the 180° domain wall on (010) in polar orthorhombic (Pca21) Hf0.5Zr0.5O2, with the tetragonal pattern kept and the polar layers in register, cations ordered in planes that alternate along c, at +2% biaxial strain across the polar axis | LDA on r²SCAN+rVV10 geometries (remark: not checked against measurements; may be far too low, as this method favours a form midway through the step) | areal energy barrier for the whole domain wall to move by one step, oxygen not leaving its cation tetrahedron: 79.0 mJ/m²